Simulation summary

TiCuNiGa intermetallic (space group F4̄3m, No. 216) by DFT-PBEsol => V/N 13 A^3/atom
ZnAl3AsTe4 (space group P1) by mBJ => directional harmonic mean hole mass ⟨1/mh*⟩⁻¹ 0.407 m₀